Calculated properties

[DFT-r2SCAN] SmMo6Se8 (space group R-3): L* (CIELAB colour) = 71, CIELAB a* (+ red, − green) = 0.00, color parameter b* = 0.00, colour coordinate C* (CIELAB) = 0.00